Computed values

| Crystal | Symmetry | Method | Remark | Result |
|---|---|---|---|---|
| CaRuO4 | Pbcn, no. 60 | Boltzmann equation in the hybrid HSE06 | without scattering by spins | κ_L,max/κ_L,min (HSE06, 300 K) 1.9; κ_L along the lowest-κ_L direction (HSE06, 300 K) 1.92 W m-1 K-1; direction-averaged lattice thermal conductivity κ_lat at 300 K from the HSE06 phonon BTE 2.71 W m-1 K-1 |
| Cu3InO6 | Cmmm | Boltzmann equation in the hybrid HSE06 | without scattering by spins, k-mesh untested | κ_L,max/κ_L,min (HSE06, 300 K) 1.2; κ_L along the lowest-κ_L direction (HSE06, 300 K) 11.49 W m-1 K-1; direction-averaged lattice thermal conductivity κ_lat at 300 K from the HSE06 phonon BTE 12.91 W m-1 K-1 |
| V2O3F | Cmcm, no. 63 | Boltzmann equation in the hybrid HSE06 | without scattering by spins | κ_L,max/κ_L,min (HSE06, 300 K) 2; κ_L along the lowest-κ_L direction (HSE06, 300 K) 12.31 W m-1 K-1; direction-averaged lattice thermal conductivity κ_lat at 300 K from the HSE06 phonon BTE 19.46 W m-1 K-1 |
| GePS | P2221 | Boltzmann equation in the hybrid HSE06+D3 | relaxed again to a b axis 9% shorter than its try's | κ_L,max/κ_L,min (HSE06, 300 K) 5.8; relative coherence contribution to the lattice thermal conductivity at 300 K (BTE, HSE06) 0.97 %; mode-averaged phonon linewidth normalized by frequency at 300 K with the HSE06 hybrid functional 0.6 %; κ_L along the lowest-κ_L direction (HSE06, 300 K) 1.99 W m-1 K-1; direction-averaged lattice thermal conductivity κ_lat at 300 K from the HSE06 phonon BTE 8.13 W m-1 K-1 |
| GaCrVO4Cl | P-1, no. 2 | Boltzmann equation in the hybrid HSE06 | without scattering by spins | κ_L,max/κ_L,min (HSE06, 300 K) 5.1; κ_L along the lowest-κ_L direction (HSE06, 300 K) 7.20 W m-1 K-1; direction-averaged lattice thermal conductivity κ_lat at 300 K from the HSE06 phonon BTE 18.17 W m-1 K-1 |
| Gd2WO6 | P2_12_12_1, no. 19 | Boltzmann equation in the hybrid HSE06 | without scattering by spins | κ_L,max/κ_L,min (HSE06, 300 K) 1; κ_L along the lowest-κ_L direction (HSE06, 300 K) 2.95 W m-1 K-1; direction-averaged lattice thermal conductivity κ_lat at 300 K from the HSE06 phonon BTE 2.99 W m-1 K-1 |
| MoO(SO4) | P-1 | Boltzmann equation in the hybrid HSE06 | without scattering by spins | κ_L,max/κ_L,min (HSE06, 300 K) 3.2; κ_L along the lowest-κ_L direction (HSE06, 300 K) 1.77 W m-1 K-1; direction-averaged lattice thermal conductivity κ_lat at 300 K from the HSE06 phonon BTE 3.86 W m-1 K-1 |